Calculations on the (511) facet of Mn2Ir intermetallic (Cmmm, no. 65) with r²SCAN yield a WF of 4.5 eV.

Calculations on the (110) facet of strontium rhodium phosphide SrRhP (P213, no. 198) with r²SCAN yield a WF of 2.4 eV.

Calculations on the (0001) facet of magnesium rhodium germanide Mg2RhGe (P63/mmc, no. 194) with r²SCAN+rVV10 yield a WF of 2.8 eV.

With PBEsol, we obtain for the Ti4SiN2(130) surface (Cmcm, no. 63) a WF of 3.9 eV.

With PBEsol, we obtain for the (11-2) facet of tantalum nickel arsenide Ta2NiAs (P21/m, no. 11) (ISPIN = 1) a WF of 4.5 eV.

Calculations on the (20-3) surface of Zr4Ga2S (C2/m) with r²SCAN yield a WF of 3.7 eV.

Calculations on the (210) facet of scandium silicide Sc2Si (Pnma, no. 62) with r²SCAN+rVV10 yield a WF of 3.8 eV.

Calculations on the (001) surface of Zr8Al (I4/mmm) with r²SCAN yield a WF of 3.7 eV.